Computed values

An O atom (bonded to 2 In and 2 Zn at 2.01 to 2.10 Å) in amorphous oxide of In and Zn in the atomic ratio 2:1 (undefected host, quenched structure no. 5) was studied in DFT (r2SCAN) (remark: such values missed their lab check; a learned potential made the glass), where its quadrupole coupling C_Q of ¹⁷O equals 2.30 MHz and its field-gradient asymmetry η equals 0.85.
Within DFT (r2SCAN), an O atom (bonded to 1 In and 3 Zn at 1.95 to 2.27 Å) in amorphous In-Zn oxide (In:Zn = 1:2) (defect-free, quenched sample 3) (remark: such values missed their lab check; a learned potential made the glass) is found to have a quadrupole coupling C_Q of ¹⁷O of -2.41 MHz and a field-gradient asymmetry η of 0.23.
Within DFT (r2SCAN), an O atom (bonded to 2 Ga and 1 Zn; 3.11 Å from the defect) at an O vacancy holding one H (charge +1; as H on metal; the missing O was bonded to 2 Ga and 1 Zn; nearest metals Ga at 2.1 Å, Zn at 2.4 Å, Ga at 2.5 Å, Ga at 2.6 Å and Zn at 3.2 Å) in amorphous oxide of Ga and Zn in the atomic ratio 2:1 (remark: such values missed their lab check; a learned potential made the glass) is found to have a quadrupole coupling C_Q of ¹⁷O of 5.36 MHz and a field-gradient asymmetry η of 0.33.
An O atom (bonded to 2 In, 1 Ga and 2 Zn at 1.89 to 2.50 Å) in amorphous In-Ga-Zn oxide (In:Ga:Zn = 2:1:3) (defect-free, quenched sample 5) was studied in HSE06 on r²SCAN geometries (remark: such values missed their lab check; a learned potential made the glass), where its quadrupole coupling C_Q of ¹⁷O equals 0.99 MHz.
An O atom (bonded to 2 In and 2 Ga; 3.20 Å from the defect) at an O vacancy holding two H (charge +2; as one H on metal and a hydroxyl; the missing O was bonded to 4 In; nearest metals In at 2.1 Å, In at 2.3 Å, In at 2.5 Å, In at 2.6 Å and Ga at 3.3 Å) in In-Ga-Zn oxide (amorphous, 4:1:1 metal atomic ratio) was studied in DFT (r2SCAN) (remark: such values missed their lab check; a learned potential made the glass), where its quadrupole coupling C_Q of ¹⁷O equals 4.64 MHz and its field-gradient asymmetry η equals 0.56.
Within DFT (r2SCAN), an O atom (bonded to 2 In and 1 Ga at 1.77 to 2.11 Å) in amorphous oxide of In and Ga in the atomic ratio 1:2 (undefected host, quenched structure no. 7) (remark: such values missed their lab check; a learned potential made the glass; the sign means little, as η is near 1) is found to have a quadrupole coupling C_Q of ¹⁷O of -4.23 MHz and a field-gradient asymmetry η of 0.99.
An O atom (bonded to 1 In and 3 Zn at 1.94 to 2.24 Å) in amorphous oxide of In and Zn in the atomic ratio 1:3 (undefected host, quenched structure no. 5) was studied in DFT (r2SCAN) (remark: such values missed their lab check; a learned potential made the glass), where its quadrupole coupling C_Q of ¹⁷O equals -2.54 MHz and its field-gradient asymmetry η equals 0.46.
Within LAK on r²SCAN geometries, an O atom (bonded to 1 In and 2 Ga; 3.03 Å from the defect) at an O vacancy (charge 0; the missing O was bonded to 2 In and 1 Ga; nearest metals In at 1.6 Å, Ga at 1.7 Å, In at 2.6 Å, In at 3.3 Å and In at 3.6 Å) in amorphous oxide of In and Ga in the atomic ratio 2:1 (remark: such values missed their lab check; a learned potential made the glass) is found to have a quadrupole coupling C_Q of ¹⁷O of 5.17 MHz.
Within LAK on r²SCAN geometries, an O atom (bonded to 3 Zn; to 1 Ga and 2 Zn without the defect; 2.56 Å from the defect) at an O vacancy (charge +2; the missing O was bonded to 1 Ga and 3 Zn; nearest metals Zn at 2.5 Å, Zn at 2.7 Å, Zn at 2.8 Å, Zn at 2.9 Å and Ga at 3.0 Å) in amorphous oxide of Ga and Zn in the atomic ratio 1:2 (remark: such values missed their lab check; a learned potential made the glass; includes a lasting rearrangement of the glass) is found to have a quadrupole coupling C_Q of ¹⁷O of 4.25 MHz.
Within HSE06 on r²SCAN geometries, an O atom (neighbours Ga at 1.85 Å (which has 4 O), Zn at 1.97 Å (4 O), Zn at 2.01 Å (4 O), Zn at 2.03 Å (3 O); 3.35 Å from the defect) at an O vacancy (charge 0; the missing O was bonded to 4 Zn; nearest metals Zn at 1.5 Å, Zn at 1.7 Å, Zn at 2.4 Å, Zn at 2.9 Å and Zn at 3.0 Å) in amorphous oxide of Ga and Zn in the atomic ratio 1:5 (remark: such values missed their lab check; a learned potential made the glass; includes a lasting rearrangement of the glass) is found to have a quadrupole coupling C_Q of ¹⁷O of -1.77 MHz and a field-gradient asymmetry η of 0.69.
Within LAK on r²SCAN geometries, an O atom (bonded to 4 In; 2.79 Å from the defect) at an O vacancy holding two H (charge 0; as two H on metals; the missing O was bonded to 2 In and 1 Zn; nearest metals Zn at 1.9 Å, In at 2.2 Å, In at 2.4 Å, Zn at 3.2 Å and In at 3.4 Å) in amorphous oxide of In and Zn in the atomic ratio 5:1 (remark: such values missed their lab check; a learned potential made the glass; the structure isn't a minimum in HSE06) is found to have a quadrupole coupling C_Q of ¹⁷O of 1.98 MHz.
An O atom (bonded to 3 In; 3.73 Å from the defect) at interstitial H (charge +1; as a hydroxyl; nearest metals In at 2.6 Å, Ga at 2.7 Å, In at 2.7 Å, In at 2.9 Å and In at 3.0 Å) in amorphous In-Ga-Zn oxide (In:Ga:Zn = 3:1:1) was studied in DFT (r2SCAN) (remark: such values missed their lab check; a learned potential made the glass), where its quadrupole coupling C_Q of ¹⁷O equals -3.73 MHz and its field-gradient asymmetry η equals 0.49.
Within DFT (r2SCAN), an O atom (neighbours Ga at 1.81 Å (which has 4 O), In at 2.10 Å (6 O), In at 2.27 Å (5 O); 3.37 Å from the defect) at an O vacancy (charge 0; the missing O was bonded to 4 In; nearest metals In at 1.8 Å, In at 1.9 Å, In at 1.9 Å, In at 3.6 Å and In at 3.7 Å) in amorphous In-Ga-Zn oxide (In:Ga:Zn = 5:1:3) (remark: such values missed their lab check; a learned potential made the glass) is found to have a quadrupole coupling C_Q of ¹⁷O of 5.65 MHz and a field-gradient asymmetry η of 0.58.
An O atom (bonded to 4 In; 3.28 Å from the defect) at an O vacancy (charge 0; the missing O was bonded to 3 In; nearest metals In at 1.8 Å, In at 2.0 Å, In at 2.6 Å, In at 3.5 Å and In at 3.8 Å) in amorphous In2O3 was studied in DFT (r2SCAN) (remark: such values missed their lab check; a learned potential made the glass; the structure isn't a minimum in HSE06), where its quadrupole coupling C_Q of ¹⁷O equals -2.52 MHz and its field-gradient asymmetry η equals 0.24.
Within LAK on r²SCAN geometries, an O atom (bonded to 2 Ga and 1 Zn; 3.43 Å from the defect) at an O vacancy (charge 0; the missing O was bonded to 1 In and 3 Ga; nearest metals Ga at 1.4 Å, In at 2.0 Å, Ga at 2.3 Å, Ga at 2.6 Å and Ga at 3.5 Å) in In-Ga-Zn oxide (amorphous, 1:2:1 metal atomic ratio) (remark: such values missed their lab check; a learned potential made the glass) is found to have a quadrupole coupling C_Q of ¹⁷O of 4.41 MHz.
An O atom (bonded to 3 Ga; 3.08 Å from the defect) at an O vacancy (charge 0; the missing O was bonded to 3 Ga; nearest metals Ga at 1.4 Å, Ga at 1.7 Å, Ga at 2.1 Å, Ga at 3.1 Å and Ga at 3.6 Å) in amorphous In-Ga oxide (In:Ga = 1:5) was studied in DFT (r2SCAN) (remark: such values missed their lab check; a learned potential made the glass), where its quadrupole coupling C_Q of ¹⁷O equals 5.67 MHz and its field-gradient asymmetry η equals 0.31.
An O atom (bonded to 3 Ga; 3.18 Å from the defect) at an O vacancy (charge 0; the missing O was bonded to 3 Ga; nearest metals Ga at 1.5 Å, Ga at 1.6 Å, Ga at 2.1 Å, Ga at 3.2 Å and Ga at 3.4 Å) in amorphous Ga2O3 was studied in HSE06 on r²SCAN geometries (remark: such values missed their lab check; a learned potential made the glass), where its quadrupole coupling C_Q of ¹⁷O equals 6.95 MHz.
Within HSE06 on r²SCAN geometries, an O atom (bonded to 4 Zn at 1.92 to 2.06 Å) in amorphous oxide of In and Zn in the atomic ratio 1:5 (undefected host, quenched structure no. 6) (remark: such values missed their lab check; a learned potential made the glass; the sign means little, as η is near 1) is found to have a quadrupole coupling C_Q of ¹⁷O of -2.32 MHz.
An O atom (bonded to 2 In and 2 Zn at 1.96 to 2.29 Å) in In-Ga-Zn oxide (amorphous, 5:1:6 metal atomic ratio) (undefected host, quenched structure no. 6) was studied in HSE06 on r²SCAN geometries (remark: such values missed their lab check; a learned potential made the glass), where its quadrupole coupling C_Q of ¹⁷O equals -2.42 MHz.
An O atom (neighbours Ga at 1.97 Å (which has 6 O), In at 2.14 Å (6 O), In at 2.23 Å (6 O), In at 2.47 Å (5 O); 3.54 Å from the defect) at an O vacancy holding one H (charge -1; as H on metal; the missing O was bonded to 3 In and 1 Ga; nearest metals Ga at 1.7 Å, In at 2.0 Å, In at 2.4 Å, In at 2.7 Å and In at 2.9 Å) in amorphous oxide of In and Ga in the atomic ratio 1:1 was studied in DFT (r2SCAN) (remark: such values missed their lab check; a learned potential made the glass; the structure isn't a minimum in HSE06; it may ionize in a larger cell; metals trap two of the electrons, and in HSE06 such forms are almost never as stable as charge +1; the sign means little, as η is near 1), where its quadrupole coupling C_Q of ¹⁷O equals 2.85 MHz and its field-gradient asymmetry η equals 0.93.
An O atom (bonded to 4 Zn; 2.86 Å from the defect) at an O vacancy with one H 4.0 Å away (charge -1; as H on metal; the missing O was bonded to 1 In, 1 Ga and 1 Zn; the metals nearest to the vacant site are Ga at 1.4 Å, In at 1.7 Å, Zn at 2.2 Å, Zn at 3.3 Å and In at 3.5 Å) in amorphous InGaZnO4 was studied in LAK on r²SCAN geometries (remark: such values missed their lab check; a learned potential made the glass; metals trap two of the electrons, and in HSE06 such forms are almost never as stable as charge +1), where its quadrupole coupling C_Q of ¹⁷O equals 2.34 MHz.
An O atom (bonded to 2 Ga and 1 Zn; 2.49 Å from the defect) at an O vacancy holding one H (charge -1; as H on metal; the missing O was bonded to 3 Ga; nearest metals Ga at 1.5 Å, Ga at 1.5 Å, Ga at 1.8 Å, Ga at 3.3 Å and Ga at 3.5 Å) in amorphous Ga-Zn oxide (Ga:Zn = 5:1) was studied in HSE06 on r²SCAN geometries (remark: such values missed their lab check; a learned potential made the glass; metals trap two of the electrons), where its quadrupole coupling C_Q of ¹⁷O equals 6.27 MHz.
Within LAK on r²SCAN geometries, an O atom (bonded to 1 In and 2 Ga; 2.84 Å from the defect) at interstitial H (charge -1; as a hydroxyl; nearest metals Ga at 2.3 Å, Ga at 2.5 Å, Ga at 2.5 Å, Ga at 2.9 Å and In at 3.3 Å) in amorphous In-Ga-Zn oxide (In:Ga:Zn = 1:4:1) (remark: such values missed their lab check; a learned potential made the glass; metals trap two of the electrons, and in HSE06 such forms are almost never as stable as charge +1; includes a lasting rearrangement of the glass) is found to have a quadrupole coupling C_Q of ¹⁷O of 6.10 MHz.
Within LAK on r²SCAN geometries, an O atom (bonded to 3 In and 1 Zn; 3.91 Å from the defect) at an O vacancy holding two H (charge +2; as one H on metal and a hydroxyl; the missing O was bonded to 3 In and 1 Ga; nearest metals In at 2.1 Å, In at 2.2 Å, Ga at 2.4 Å, In at 2.4 Å and Ga at 3.7 Å) in amorphous In-Ga-Zn oxide (In:Ga:Zn = 3:2:1) (remark: such values missed their lab check; a learned potential made the glass) is found to have a quadrupole coupling C_Q of ¹⁷O of 2.48 MHz.
An O atom (bonded to 2 Ga and 1 Zn; to 1 In, 2 Ga and 1 Zn without the defect; 3.04 Å from the defect) at interstitial H (charge +1; as a hydroxyl; nearest metals Zn at 2.2 Å, Zn at 2.4 Å, In at 2.6 Å, Zn at 2.6 Å and Ga at 2.9 Å) in In-Ga-Zn oxide (amorphous, 1:3:2 metal atomic ratio) was studied in HSE06 on r²SCAN geometries (remark: such values missed their lab check; a learned potential made the glass), where its quadrupole coupling C_Q of ¹⁷O equals 3.94 MHz.
An O atom (bonded to 1 Ga and 2 Zn; 3.20 Å from the defect) at interstitial H (charge -1; as a hydroxyl; nearest metals Zn at 2.3 Å, Zn at 2.5 Å, Zn at 2.6 Å, Zn at 2.6 Å and Ga at 2.8 Å) in amorphous oxide of Ga and Zn in the atomic ratio 1:1 was studied in DFT (r2SCAN) (remark: such values missed their lab check; a learned potential made the glass; metals trap two of the electrons), where its quadrupole coupling C_Q of ¹⁷O equals 4.05 MHz and its field-gradient asymmetry η equals 0.54.
An O atom (bonded to 4 In at 2.11 to 2.42 Å) in In-Ga-Zn oxide (amorphous, 10:1:1 metal atomic ratio) (undefected host, quenched structure no. 6) was studied in DFT (r2SCAN) (remark: such values missed their lab check; a learned potential made the glass), where its quadrupole coupling C_Q of ¹⁷O equals -2.33 MHz and its field-gradient asymmetry η equals 0.66.
Within HSE06 on r²SCAN geometries, an O atom (bonded to 1 In and 3 Zn; 3.85 Å from the defect) at two interstitial H from a split H2 (charge 0; as one H on metal and a hydroxyl; the metals nearest to either H are In at 1.9 Å, Zn at 2.4 Å, Zn at 2.4 Å, Zn at 2.5 Å and Zn at 2.5 Å) in In-Ga-Zn oxide (amorphous, 2:1:2 metal atomic ratio) (remark: such values missed their lab check; a learned potential made the glass) is found to have a quadrupole coupling C_Q of ¹⁷O of -3.79 MHz.
Within DFT (r2SCAN), an O atom (bonded to 1 Ga and 3 Zn at 1.94 to 2.10 Å) in In-Ga-Zn oxide (amorphous, 1:3:6 metal atomic ratio) (undefected host, quenched structure no. 6) (remark: such values missed their lab check; a learned potential made the glass) is found to have a quadrupole coupling C_Q of ¹⁷O of 5.78 MHz and a field-gradient asymmetry η of 0.50.